crystal, symmetry, system, method, remark, result
Sc5Ge3, P63/mcm, "+3% biaxial strain in the (0001) plane, other dimensions held", r2SCAN meta-GGA, doubtful, E_strain 27.50 meV per atom
ordered Cd0.4Hg0.4Zn0.2Se0.6S0.4, "Cm, no. 8", -1% biaxial strain parallel to (100), Stillinger-Weber (force field), -, E_strain 1.748 meV per atom; mean biaxial stress (tension positive) -1.101 GPa
ordered Cd0.8Hg0.2Se0.4Te0.6, "R3m, no. 160", "ε_[11-20] = +1.2%, uniaxial", r2SCAN meta-GGA, -, E_strain 0.525 meV per atom; uniaxial normal stress (compression negative) 0.482 GPa
SnGe2SSe5, Cm, "+2.4% biaxial strain in the (001) plane, other dimensions held", rev-vdW-DF2, -, E_strain 11.50 meV per atom; mean biaxial stress (tension positive) 3.141 GPa